Calculated properties

Formula	Symmetry	Case	Functional	Remark	Result
reaction Al(CH3)* → Al* + CH3* on Al-terminated Al3Ti(110) precovered with 10.7 C per nm²	-	1.4 nm² cell	rev-vdW-DF2	this method puts whole depositions too far uphill; the surface itself rearranges; the layer rearranges into a lower form than its reference; the layer has a lower arrangement that the search missed; may include a further rebuilding of the surface	reaction energy with each species adsorbed separately -0.12 eV
gaseous HfCl3(hmds)⁺	-	doublet, cation of: (bis(trimethylsilyl)amido)trichlorohafnium	ωB97X-D3(BJ)	-	center–ligand internuclear distance R(Hf–Cl) 2.299 Å; R_Hf–N 2.151 Å; smallest Cl–Hf–Cl valence angle 107 °; largest chlorine–hafnium–chlorine bond angle 118 °; smallest ∠(Cl–Hf–N) 106 °; largest Cl–Hf–N bond angle 110 °
ruthenium(0001) carrying a quarter monolayer of oxygen in hcp hollows, (2×2)	-	band of the umbrella of CH3 bonded to N (mixed with the antisymmetric deformation of CH3 bonded to N; 8 modes per cell) at the reacting site after the step Ti(NMe2)4 → Ti(NMe2)3* + NMe2*, 1.0 nm² cell	r2SCAN+rVV10	such values missed their lab check in r2SCAN+rVV10; the product may have lower forms	harmonic wavenumber of the lowest mode in the band 1379 cm^-1; ν̃_harm of the band's highest-wavenumber component 1440 cm^-1
amorphous indium-zinc oxide (5:1 In:Zn)	-	O atom (bonded to 3 In and 1 Zn; 2.78 Å from the defect) at an O vacancy holding one H (charge +1; as H on metal; the missing O was bonded to 3 In; nearest metals In at 2.0 Å, In at 2.3 Å, In at 2.3 Å, Zn at 3.0 Å and In at 3.4 Å)	LAK on r2SCAN geometries	such values missed their lab check; a learned potential made the glass	NQCC C_Q for ¹⁷O 2.90 MHz
ordered Hf0.5Zr0.5O2	#7	W–vacancy defect pair (WHf–VZr), polar orthorhombic phase, Hf and Zr in alternate (001) planes, charge -1, spin 1/2, about C1 symmetry, nucleus: Zr with 7 O at 2.00 to 2.29 Å, 2.13 Å from the atom with the most spin	r2SCAN on HSE06 geometries	this charge is never the stable one; the isotropic part is numerically unsure by about 3 MHz; the isotropic part lacks core polarization; in a test radical the isotropic part was over 25% off the all-electron value	isotropic hyperfine parameter a for zirconium-91 9.65 MHz
an extra Ag atom in amorphous Al3O3N	-	charge +1, Fermi level at mid-gap, mean over cells' lowest sites	r2SCAN+rVV10 on r2SCAN geometries	not checked against measurements; a learned potential made the glass	dissolution energy relative to bulk Ag 1.59 eV; solution energy relative to a free silver atom -1.58 eV
zinc-blende GaAs	F-43m	interstitial Ni, in its lowest form at each charge	HSE	-	V_rel (q = +1, E_F = VBM) 7.4 Å³; relaxation volume in charge state +1 with the Fermi level at the conduction band minimum 26.2 Å³; lowest (most negative or least positive) strain derivative of the formation energy among defect orientations, (001) biaxial tension, charge state +1, Fermi level at the valence band maximum -66 meV/%; largest (most positive) strain derivative of the formation energy among defect orientations, (001) biaxial tension, charge state +1, Fermi level at the valence band maximum -25 meV/%; strain derivative of the defect formation energy for uniaxial stress along [110] (tensile strain positive), charge state +1, E_F at the VBM, minimum over defect orientations -32 meV/%; maximum strain derivative of the defect formation energy over orientations, uniaxial tension along [110], charge state +1, Fermi level at the VBM -12 meV/%
Al3O3N (amorphous)	-	reaction Al-N + H2 → Al-H + H-N of one molecule with one Al-N bond, at one 1.85 Å bond picked as typical, with the attacked Al bonded to 2 O and 2 N, and the leaving N to 4 Al at angles of 85°, 107° and 125° to the bond	PBE0-D3(BJ) on r2SCAN+rVV10 geometries	the same calculation in r2SCAN+rVV10 missed its lab check on reaction energies; a learned potential made the glass; other bonds change too; the search is unsure in glasses with a metal; the attacked bond doesn't fully break	net reaction energy E_rxn (reference: molecule in vacuum and empty glass matrix, negative values favorable) 1.79 eV
beta-Ga2O3	#12	Zr–vacancy defect pair (ZrGa–VO), on the Ga site with 6 O neighbours at a mean 2.00 Å and the O site with 3 Ga neighbours at a mean 1.87 Å, net spin 0 μB at charge +1 and 1 μB at charge 0	HISS	the pair isn't bound at some charges; the host also self-traps holes; such values missed their lab check	emission FWHM at 0 K for hole capture in charge state 0 0.50 eV
cubic boron arsenide	-	Cu replacing B, net spin 1 μB at charge -1 and 0 μB at charge -2	HISS	such barriers missed their lab check, and real ones can be far lower	activation barrier for capture of an electron at charge -1, Marcus model 1.61 eV; nonradiative hole capture barrier in the Marcus approximation, charge state -2 before capture 1.95 eV
polar orthorhombic (Pca21) HfO2 with Sn on 6.25% of the cation sites	-	(001) film at 0% biaxial strain, one quasi-random Hf30Sn2O64 cell, uniform polarization reversal with the polar and spacer layers swapping roles	LDA	not checked against measurements	energy barrier for polarization reversal 77.0 meV per formula unit; ΔE between final and initial polarization states, E_final − E_initial, with dopants kept on their original sites 0.0 meV per formula unit; half the switched polarization along c 55.5 μC/cm2
Si	Fd-3m	Pd on Si's site at the 30° Shockley partial, Burgers vector 1/6⟨112⟩, line along ⟨110⟩, glide plane (111), core structure: glide set, with its core atoms paired along the line, one defect per 15.4 Å of line	HSE06 on r2SCAN geometries	the same calculation in r2SCAN missed its lab check	defect–dislocation interaction energy, attraction counted as positive, Fermi energy 0.16 eV above the valence band edge 1.13 eV; defect–dislocation interaction energy, attraction counted as positive, Fermi energy 1.11 eV above the valence band edge 1.48 eV
h-BN	#194	Al–O defect pair (AlB–ON), at the measured lattice, charge 0, spin 1/2, about Cs symmetry, nucleus: Al with 3 N at 1.78 to 2.26 Å and 1 O at 1.88 Å, part of the defect, 2.34 Å from the atom with the most spin	PBEsol on HSE06 geometries	the isotropic part lacks core polarization	²⁷Al Fermi contact coupling A_iso 491 MHz; ²⁷Al dipolar hyperfine coupling b (A_∥ = a_iso + 2b) 28.6 MHz
amorphous SiO2 (low density)	-	one NO molecule, at one cell's bottleneck, centred 3.23 Å from the nearest atom of the undisturbed glass, closest contact N to O 3.22 Å	r2SCAN+rVV10	not checked against measurements; the glass is a bond-switching model; the search can miss sites where the gas takes an electron or reacts; the top is approximate, as no saddle converged	activation energy for permeation, from the gas phase to the top of the easiest path through the glass -0.20 eV; E_a for diffusion (highest transition state on the easiest route through the glass vs. the most stable site) 0.09 eV; zero-point vibrational energy correction to the permeation barrier height 0.01 eV
clean (0001) face of Al2O3 in the alpha phase	-	O atom (bonded to C, and to Al of the surface; O-C 1.24 Å, O-surface Al 1.95 Å) of intact adsorbed dicobalt hexacarbonyl tert-butylacetylene, coverage 0.73 per nm²	r2SCAN ΔSCF on r2SCAN+rVV10 geometries	not checked against measurements; a bond of the surface opens; less sure, as electrons probably drifted into a level that the hole pulls down	core-level O 1s binding-energy shift (relative to O bonded to C in gaseous CCTBA) -1.77 eV; final-state (screening) part of the O 1s shift (relative to O bonded to C in gaseous CCTBA) -0.74 eV
chlorinated monoclinic HfO2(-111), with 2.3 terminal Cl and 6.9 bridging Cl per nm²	-	surface Hf atom (bonded to 5 O and Cl, and to F of the adsorbate; 2.8 Å below the adsorbate-free surface's top heavy atom) beside reacted HF (split into F (on Hf) and H (on Cl)), coverage 0.76 per nm²	r2SCAN ΔSCF on r2SCAN+rVV10 geometries	its lab check passed, but had no case like this; other products may be lower; less sure for a transition metal in a compound	Hf 4f7/2 chemical shift referenced to the substrate's own Hf 4f7/2 line 0.11 eV; Hf 4f7/2 initial-state shift vs. the substrate line 0.02 eV; screening component of the substrate-referenced hafnium 4f7/2 binding-energy shift 0.09 eV
non-polar orthorhombic (Pbcn) Hf0.5Zr0.5O2 with Ba on 3.12% of the cation sites and W on 3.12% of the cation sites	-	stress-free, one quasi-random Hf15Zr15BaWO64 cell	r²SCAN	not checked against measurements	E − E_Pca2_1 9.9 meV per formula unit
amorphous Si3N4 surface terminated with 4.3 NH2 and 4.3 NH per nm²	-	etch step (*N)3Si(NH2) + HF(g) + NH3(g) → (*N)2SiF(NH2) + *NH + NH3(g) (HF breaking the Si-N back bond, with NH3 as the proton's relay), at the Si that starts bonded to N at 1.72, N at 1.75, N at 1.77 and N at 1.77 Å, whose 1.77 Å bond breaks, 1.16 nm² cell	RPBE//r2SCAN+rVV10	r2SCAN+rVV10 missed its lab check on barriers; a higher saddle may lie on the way; its edge-sharing tetrahedra may be unusually reactive; one patch of a glass that a learned potential made; one site of one small amorphous model; the barrier may be largely the molecule's release from another site; the surface is metastable, as it has a lower form	ΔE‡ relative to the adsorbed reactants 2.17 eV
O4 Si1 Zr1	#141	P–vacancy defect pair (PSi–VSi), charge -3, Cs symmetry, local vibrational mode: the only one	HSE06 at r2SCAN's lattice	its lab check passed, but had no case like this; may lie within the host's longitudinal optical band	ω_harm 1148 cm^-1
zinc-blende SiC	-	substitutional Zn impurity at the Si site (ZnSi), 3C polytype, charge 0, spin 1, about C3v symmetry, nucleus: Si with 4 C at 1.85 to 1.89 Å, 1.85 Å from the atom with the most spin, mean of 3 alike	HSE	the isotropic part lacks core polarization	²⁹Si principal hyperfine coupling constant (smallest in magnitude) 11.0 MHz; ²⁹Si principal hyperfine coupling constant (intermediate in magnitude) 11.0 MHz; silicon-29 hyperfine interaction along the principal axis of strongest coupling 11.5 MHz
a-InGaZnO (In:Ga:Zn = 2:1:2)	-	O atom (bonded to 2 In and 1 Zn; 3.10 Å from the defect) at an O vacancy (charge +2; the missing O was bonded to 1 In, 1 Ga and 1 Zn; nearest metals Zn at 2.7 Å, Zn at 2.7 Å, Ga at 2.8 Å, In at 3.1 Å and Ga at 3.6 Å)	r²SCAN	not checked against measurements; a learned potential made the glass; includes a lasting rearrangement of the glass; without the cell's charged background, about 0.2 eV higher per unit of positive charge; with the core hole its sign may differ	initial-state ΔBE(O 1s) vs. the O mean in the defect-free film 0.05 eV; initial-state ΔBE(O 1s) vs. the same atom without the defect 0.35 eV
the reaction Rh(hfac)(CO)2* → Rh(CF3C(O)CC(CF3)O)(CO)2* + H* on Rh(111) precovered with 0.6 hfac per nm²	-	1.57 nm² cell, hfac: hexafluoroacetylacetonate	harmonic transition-state theory on r2SCAN+rVV10//rev-vdW-DF2	the same calculation in rev-vdW-DF2 missed its lab check on clean surfaces' barriers; the slab's lower magnetic state isn't used; may be too fast, as any rise to the separated fragments isn't counted	base-10 logarithm of the forward reaction rate constant in s⁻¹ at 200 °C 0.0; base-10 logarithm of the forward reaction rate constant in s⁻¹ at 300 °C 2.4; base-10 logarithm of the forward reaction rate constant in s⁻¹ at 400 °C 4.1; log10 γ (reaction probability per gas-phase collision with the surface, no blocking by the layer, 300 °C) 0.0
Al(111) with no preadsorbed species	-	band of the symmetric C-H stretch of CH3 bonded to N (2 modes per cell) at the reacting site before the step SiMe3* → SiMe2* + Me* (earlier: SiMe3(NMe2) dissociates at its bond to NMe2), 1.1 nm² cell	GGA-PBEsol	not checked against measurements	IR intensity per cell with the field normal to the surface 6.6 km/mol
the reactant complex of the gas-phase abstraction Ni(dmap)2 + OH → Ni(CH3N(CH2)CH2CH(CH3)O)(dmap) + H2O	-	doublet; dmap: 1-dimethylamino-2-propoxide	ωB97X-D3(BJ)	-	ΔS with respect to the free reactants at 298 K and 1 bar -147.6 J/(mol K); Ni–O distance for the extra bond between the two reactants 1.95 Å; MBO(Ni–O) for the additional bond between reactants 1 and 2 0.78; total Hirshfeld charge of the reactant 1 fragment 0.31 e; fragment spin population of reactant 1 0.76